{"compound": "GeH4 adsorbed on the hydroxylated (-111) surface of monoclinic HfO2 carrying 2.3 terminal OH, 2.3 bridging OH and 2.3 H2O per nm²", "system": "adsorbed without dissociation, 0.76/nm²", "method": "RPBE-D3//r2SCAN+rVV10", "remark": "not checked against measurements", "energy of adsorption, negative when adsorption is favorable [eV]": -0.33}
{"compound": "atomic N adsorbed on bare rutile TiO2(110)", "system": "coverage 0.87 per nm²", "method": "rev-vdW-DF2//r2SCAN+rVV10", "remark": "not checked against measurements; depends on the slab's thickness; at best metastable, as a reacted form is lower in r2SCAN+rVV10", "energy of adsorption, negative when adsorption is favorable [eV]": -1.52, "energy of adsorption from half an isolated N2 molecule [eV]": 3.64}
{"compound": "atomic F adsorbed on α-cristobalite SiO2(101) with 4.9 single silanols per nm²", "system": "surface coverage 0.61 /nm²", "method": "ωB97M-V//r2SCAN+rVV10", "remark": "the same calculation in r2SCAN+rVV10 missed its lab check; at best metastable, as a reacted form is lower in r2SCAN+rVV10; a bond of the surface opens", "energy of adsorption, negative when adsorption is favorable [eV]": -0.89, "energy of adsorption from half an isolated F2 molecule [eV]": -0.07}
{"compound": "CHF3 on a-Si3N4 with 4.3 NH2 and 4.3 NH per nm²", "system": "adsorbed without dissociation, 0.86/nm²", "method": "rev-vdW-DF2//r2SCAN+rVV10", "remark": "not checked against measurements; one small patch, and a learned potential made the glass; the surface is metastable, as it has a lower form", "energy of adsorption, negative when adsorption is favorable [eV]": -0.50}
{"compound": "pyridine adsorbed on Si(100)-(2×1), with one OH and one H on each dimer, and every OH on the same side of the row", "system": "adsorbed without dissociation, 0.85/nm²", "method": "RPA@PBEsol//r2SCAN+rVV10", "remark": "not checked against measurements", "energy of adsorption, negative when adsorption is favorable [eV]": -0.59}
{"compound": "Zr(NMe2)4 adsorbed on Ge(100)-(2×1), with one Cl on each dimer atom", "system": "adsorbed without dissociation, 0.78/nm²", "method": "RPBE-D3//r2SCAN+rVV10", "remark": "not checked against measurements; the gap nearly closes, so it's sensitive to the cell and method; at best metastable, as a reacted form is lower in r2SCAN+rVV10", "energy of adsorption, negative when adsorption is favorable [eV]": -0.63}
{"compound": "CO adsorbed on Mo(110) precovered with 10.7 O per nm²", "system": "1.12 nm² cell", "method": "r2SCAN+rVV10//rev-vdW-DF2", "remark": "the same calculation in rev-vdW-DF2 missed its lab check on clean surfaces; the layer has a lower arrangement that the search missed", "E_ad (negative = bound) [eV]": -1.77, "shift in adsorption energy vs. the clean surface (positive if weaker) [eV]": 0.40}
{"compound": "AlMe2(OiPr) adsorbed on Ru(0001), with a quarter layer of O in hcp hollows (2×2)", "system": "adsorbed without dissociation, 0.99/nm²", "method": "vdW-DF2", "remark": "not checked against measurements; counts from the monomer, though the vapour can be largely dimers", "energy of adsorption, negative when adsorption is favorable [eV]": -1.87}
{"compound": "CH4 adsorbed on amorphous Al2O3 with 7.2 F per nm²", "system": "coverage 0.90 per nm², intact", "method": "ωB97M-V//r2SCAN+rVV10", "remark": "not checked against measurements; one small patch, and a learned potential made the glass; the surface is metastable, as it has a lower form", "energy of adsorption, negative when adsorption is favorable [eV]": -0.29}
{"compound": "Si-terminated hexagonal MoSi2(10-11) with adsorbed SiF2", "method": "optB88-vdW//rev-vdW-DF2", "remark": "the same calculation in rev-vdW-DF2 missed its lab check", "E_ad (negative = bound) [eV]": -2.11, "reaction energy to form it from the gases HF, SiH4 and H2 [eV]": -3.30}
{"compound": "RuO4 on the bare surface of amorphous InGaZnO4", "system": "adsorbed without dissociation, 0.86/nm²", "method": "ωB97M-V//r2SCAN+rVV10", "remark": "not checked against measurements; one small patch, and a learned potential made the glass", "energy of adsorption, negative when adsorption is favorable [eV]": -0.80}
{"compound": "adsorbed TiCl4 on clean RuAl(110)", "system": "adsorbed without dissociation, 1.00/nm²", "method": "vdW-DF2", "remark": "the same calculation in r2SCAN+rVV10 missed its lab check; partly dissociated, with a bond stretched by over 18%; at best metastable, as a reacted form is lower in r2SCAN+rVV10", "energy of adsorption, negative when adsorption is favorable [eV]": -1.50}
{"compound": "Mo(NtBu)2(NMe2)2 adsorbed on bare Cu2O(111)", "system": "coverage 0.81 per nm², intact", "method": "ωB97M-V//r2SCAN+rVV10", "remark": "not checked against measurements", "energy of adsorption, negative when adsorption is favorable [eV]": -3.85}
{"compound": "CH3CHO adsorbed on Ni-terminated δ-Ni2Si(100) (axes b < a < c)", "method": "r2SCAN+rVV10//rev-vdW-DF2", "remark": "the same calculation in rev-vdW-DF2 missed its lab check", "E_ad (negative = bound) [eV]": -1.10, "reaction energy to form it from the gases CH4, H2O and H2 [eV]": 1.78}
{"compound": "TiCl4 adsorbed on AlN(10-10), with one F on each top Al and one H on each top N", "system": "coverage 1.08 per nm², intact", "method": "ωB97M-V//r2SCAN+rVV10", "remark": "not checked against measurements", "energy of adsorption, negative when adsorption is favorable [eV]": -0.89}
{"compound": "MeCHO adsorbed on Co(0001), with a full layer of H in fcc hollows", "system": "adsorbed without dissociation, 1.19/nm²", "method": "rev-vdW-DF2", "remark": "not checked against measurements; at best metastable, as a reacted form is lower in r2SCAN+rVV10", "energy of adsorption, negative when adsorption is favorable [eV]": -0.25}